Simulation summary

rev-vdW-DF2 run on CCHCHCHC* → CHCHCHC* + C* on Rh(100) (remark: this method missed its lab check) finished: forward activation barrier from the adsorbed reactant = 1.26 eV
optB88-vdW//rev-vdW-DF2 run on the reaction NH* → H* + N* on Ru(10-15) precovered with 8.9 NH per nm², 1.35 nm² cell (remark: the same calculation in rev-vdW-DF2 missed its lab check on clean surfaces' barriers; the layer rearranges into a higher form than its reference, and a lower one may exist) finished: forward activation barrier from the adsorbed reactant = 0.95 eV, reverse reaction barrier with respect to separately adsorbed products = 0.91 eV, coverage-induced shift of the transition-state energy from its clean-surface value, both relative to the gas phase = 0.83 eV
optB88-vdW//rev-vdW-DF2 run on the reaction CCOH* → CCO* + H* on Ir(100) (remark: the same calculation in rev-vdW-DF2 missed its lab check) finished: forward activation barrier from the adsorbed reactant = 1.17 eV